Calculated properties

r2SCAN predicts that HfAu5 (space group Cmmm, orthorhombic) has a states at Fermi level with spin-orbit coupling of 0.42 per eV per atom.

r2SCAN gives Pd3Bi2Se2 (space group I213, cubic) a states at Fermi level with spin-orbit coupling of 0.28 per eV per atom.

r2SCAN predicts that LaMgPt (space group P21/m, monoclinic) has a states at Fermi level with spin-orbit coupling of 0.66 per eV per atom and a cohesive energy with spin-orbit coupling of 4.51 eV/atom.

r2SCAN predicts that YPtSn3 (space group Cmmm, orthorhombic) has a states at Fermi level with spin-orbit coupling of 0.27 per eV per atom.